| formula | space group | theory | DOS within ~0.4 eV of EF [states/eV per atom] |
|---|---|---|---|
| Ir4SiGe | Pmn21 | HSEsol+SOC | 0.371 |